hybrid DFT (HSE06) gives a (100)-oriented surface of VCr5 (Cmmm) (slab thickness = 12.0 Å) a computed band gap of 0.00 eV.
hybrid DFT (HSE06) gives a neutral Mg-on-Ni antisite (site 4 of 4) in MgZr3Ni8 (Cm) (36-atom cell) an average DOS within approximately ±0.4 eV of the Fermi level of 0.512 states/eV per atom.
revTPSS predicts that a (110)-oriented surface of NaAlSe2 (I-42d) (slab thickness = 9.4 Å) (remark: doubtful: it includes the strain energy of another functional's geometry) has a surface energy γ of 0.40 J/m^2.
DFT (PBEsol) predicts that Cd substituting for Si in C40 TiSi2 (P6222) (5.56% Cd) has an average DOS within approximately ±0.4 eV of the Fermi level of 0.507 states/eV per atom.